Calculated properties

DD-PBE0 gives a single F-for-O substitution in an amorphous oxide with cation composition In:Ga:Zn = 2:1:3 (at E_F = E_CBM, against ½F₂ and ½O₂) (remark: a learned potential made the glass; not checked against measurements) a standard deviation over sites of the formation energy (charge +1) of 0.48 eV.
r²SCAN gives H_i in amorphous InGaZnO₄ with a low mass density of 4.75 g/cm³ (E_F = E_CBM, μ = ½E(H₂)) (remark: a learned potential made the glass; not checked against measurements; some of its traps are shallow in r2SCAN, and may ionise in a larger cell) a standard deviation over sites of the formation energy (charge -1) of 0.33 eV.
DD-PBE0 predicts that Cl_i defect in amorphous In-Ga-Zn oxide, cation ratio In:Ga:Zn = 2:1:1 (E_F = E_CBM, μ = ½E(Cl₂)) (remark: a learned potential made the glass; not checked against measurements) has a standard deviation over sites of the formation energy (charge -1) of 0.64 eV.
r²SCAN predicts that V_O in a-In-Zn-O (In:Zn = 1:2) (E_F = E_CBM, μ = ½E(O₂)) (remark: a learned potential made the glass; not checked against measurements) has a standard deviation over sites of the formation energy (charge +2) of 0.62 eV.